crystal & case & functional & remark & ¹⁷O NMR quadrupolar coupling parameter C_Q [MHz] \\
\hline
amorphous InGaZnO$_4$ & O atom (bonded to 2 Ga and 1 Zn; 3.83 Å from the defect) at an O vacancy holding one H (charge -1; as H on metal; the missing O was bonded to 2 Ga and 1 Zn; nearest metals Ga at 1.6 Å, Zn at 1.6 Å, Ga at 1.9 Å, Zn at 3.6 Å and Ga at 3.8 Å) & HSE06 on r2SCAN geometries & such values missed their lab check; a learned potential made the glass; metals trap two of the electrons, and in HSE06 such forms are almost never as stable as charge +1; includes a lasting rearrangement of the glass & 4.76 \\